DFT results

Compound; Symmetry; Case; Theory; Remark; Result
Mo3Cr13; Amm2; -; r2SCAN+rVV10; -; mean density of states in a window of roughly ±0.4 eV centred on EF 0.718 states/eV per atom
GaAlS2Se; Cm; (010) surface plane, d_slab = 9.3 Å; DFT-PBEsol; doubtful: the cells may differ in a second way, such as a distortion that only some of them made, so their differences needn't come from the stated change; E_vac − E_VBM 6.06 eV
WMoS3Se; Pmc2_1; 2D form, number of layers: 2; r2SCAN+D3(BJ); doubtful; EA 4.64 eV
MgAu8Al2; C2/m; -; DFT-PBEsol; without LO-TO splitting; highest optical phonon frequency at Γ 270 cm^-1